Simulation summary

## O2Sn (No. 60)
the study of doping limits (r2SCAN, against HSE06's band edges) results
p-type pinning energy relative to the VBM: 0.86 eV

## ordered Mg0.5Zn0.5Te0.5Se0.5 (No. 156)
the study of doping limits (r2SCAN+rVV10, against HSE06's band edges) results
p-type pinning energy relative to the VBM: -0.42 eV
E_CBM − E_pin for n-type doping: 0.34 eV

## GeTe4Zn2 (No. 82)
the study of doping limits (r2SCAN+rVV10, against HSE06's band edges) results
p-type pinning energy relative to the VBM: 0.03 eV
E_CBM − E_pin for n-type doping: -0.01 eV

## Ag2SSe2Sn (No. 36)
the study of doping limits (r2SCAN+rVV10, against HSE06's band edges) results
p-type pinning energy relative to the VBM: -0.06 eV

## F6O10Sn13 (No. 15)
the study of doping limits (r2SCAN, against HSE06's band edges) results
p-type pinning energy relative to the VBM: 1.22 eV

## Ba4P3 (No. 55)
the study of doping limits (r2SCAN+rVV10, against HSE06's band edges) results
p-type pinning energy relative to the VBM: 0.38 eV

## Cu2GeS2Te (No. 9)
the study of doping limits (r2SCAN+rVV10, against HSE06's band edges) results
p-type pinning energy relative to the VBM: -0.47 eV
E_CBM − E_pin for n-type doping: 0.41 eV

## Nb2O8TiZn (No. 8)
the study of doping limits (r2SCAN, against HSE06's band edges) results
p-type pinning energy relative to the VBM: 2.19 eV

## ordered Hf0.5Zr0.5Se0.5S2.5 (No. 6)
the study of doping limits (r2SCAN+rVV10, against HSE06's band edges) results
p-type pinning energy relative to the VBM: -0.38 eV

## O5Pb3Ti (No. 99)
the study of doping limits (r2SCAN+rVV10, against HSE06's band edges) results
p-type pinning energy relative to the VBM: 0.56 eV
E_CBM − E_pin for n-type doping: 0.83 eV

## AsO5P (No. 19)
the study of doping limits (r2SCAN, against HSE06's band edges) results
p-type pinning energy relative to the VBM: 1.22 eV

## BiO19Ta7 (No. 188)
the study of doping limits (r2SCAN, against HSE06's band edges) results
p-type pinning energy relative to the VBM: 1.68 eV

## Cd2ZnTe2Se (Imm2)
the study of doping limits (r2SCAN, against HSE06's band edges) results
p-type pinning energy relative to the VBM: -0.43 eV
E_CBM − E_pin for n-type doping: -0.38 eV
max(n-type doping limit below CBM, p-type doping limit above VBM): -0.38 eV

## langasite-type Ba3Ga3NbO14Si2
the study of doping limits (r2SCAN, against HSE06's band edges) results
p-type pinning energy relative to the VBM: 1.88 eV

## SbSe3Y (No. 160)
the study of doping limits (r2SCAN+rVV10, against HSE06's band edges) results
p-type pinning energy relative to the VBM: 0.04 eV

## Ge2O6Sn (No. 136)
the study of doping limits (r2SCAN, against HSE06's band edges) results
p-type pinning energy relative to the VBM: 0.65 eV
E_CBM − E_pin for n-type doping: -1.57 eV
lower of the n-type and p-type doping limits: -1.57 eV